Computed values

Task: estimate the SevenNet-l3i5 (machine-learned potential) result for LiGaVS$_4$ [Imma, no. 74].
Answer: wavenumber of the lowest-lying optical phonon at the Brillouin zone centre (negative if imaginary) -129.5 cm⁻¹

Q: What does optB86b-vdW give for MoAlN [P4/nmm, no. 129] (on the lattice of NbAlN)?
A: The DOS within ~0.2 eV of E$_F$ is 0.553 states/eV per atom.

Q: What does PBEsol give for wolframite-type scandium orthotantalate [P2/c, no. 13] (-3% biaxial strain in the (001) plane)?
A: The cell length a is 4.653 Å, the unit-cell edge length b is 5.500 Å, the c-axis length is 5.223 Å, the calculated density is 7.206 g/cm^3, the mean NN distance is 1.941 Å and the shortest Sc–X distance (X in the first shell) is 2.047 Å.

Task: estimate the WC result for CdZnGeO$_4$ [Imma, no. 74].
Answer: electron effective mass m* 0.18 m0

Q: What does PBEsol give for Hf$_2$ZrTiS$_8$ [P$\bar{4}$2m, no. 111] (remark: without LO-TO splitting)?
A: The ω$_{max}$(Γ) is 384 cm⁻¹.

Q: What does rSCAN give for ordered AlAs$_{0.5}$Sb$_{0.5}$ [P$\bar{4}$m2, no. 115]?
A: The hole effective mass (harmonic mean over directions) is 0.220 m0.

Q: What does PBE give for HgMnTe$_2$ [P$\bar{4}$m2, no. 115] (+1.5% biaxial strain in the (001) plane, other dimensions held)?
A: The largest on-site spin moment is 4.133 μB, the ΔE vs. the undeformed cell is 3.248 meV atom⁻¹ and the average in-plane stress (tensile positive) is 1.078 GPa.

Task: estimate the r2SCAN result for MnCoPdNi [Pmmm] (-3% biaxial strain in the (100) plane).
Answer: calculated band-gap energy 0.00 eV

Task: estimate the vdW-DF-cx result for ordered Sn$_{0.5}$Si$_{0.5}$O$_2$ [P2, no. 3] (+1.2% biaxial strain in the (100) plane).
Answer: hole effective mass (harmonic mean over directions) 4.308 m0

Q: What does rigid-ion Morse (force field) give for ordered Mg$_{0.4}$Zn$_{0.6}$O [Imm2, no. 44] (-0.75% biaxial strain in the (001) plane)?
A: The ΔE vs. the undeformed cell is 0.304 meV atom⁻¹ and the average in-plane stress (tensile positive) is -0.565 GPa.

Q: What does r2SCAN give for LaFePS [P4/nmm]?
A: The DOS within ~0.2 eV of E$_F$ is 0.497 states/eV per atom.

Q: What does PET-OMat-S+D3(BJ) (machine-learned potential) give for LiCuS [P6$_3$/mmc, no. 194] (+3% biaxial strain in the (0001) plane, other dimensions held)?
A: The ΔE vs. the undeformed cell is 20.86 meV atom⁻¹ and the average in-plane stress (tensile positive) is 7.283 GPa.